Computed values

compound & case & theory & remark & result \\
\hline
the gas-phase reaction NbI4 → NbI3 + I & - & a collision-limit estimate on CCSD(T)//PBE0-D3(BJ) with Lindemann falloff & not checked against measurements & log10 of an upper bound on the rate constant in s⁻¹ (300 °C, in 100 Pa of N2) -9.0 \\
β-silicon nitride & defect pair of oxygen substituting for nitrogen and an interstitial oxygen atom (O(N)–O(i)), in its lowest form at each charge & r2SCAN & not checked against measurements & lowest principal value of the elastic dipole (positive if it expands the crystal) (charge -1, Fermi level at the valence band top) -2.6 eV; middle principal value of the elastic dipole (positive if it expands the crystal) (charge -1, Fermi level at the valence band top) -0.8 eV; highest principal value of the elastic dipole (positive if it expands the crystal) (charge -1, Fermi level at the valence band top) 12.3 eV \\